NaVO2 (R-3m) by r2SCAN meta-GGA → E_f -2.40 eV atom⁻¹
Bi1 Cs1 Hg1 Te3 (#63) by r2SCAN+rVV10 → E_f -0.58 eV atom⁻¹
Sb1 Se2 (#12) by r2SCAN+rVV10 → E_f -0.24 eV atom⁻¹
Hg1 S3 Sn1 (#20) by r2SCAN meta-GGA → E_f -0.33 eV atom⁻¹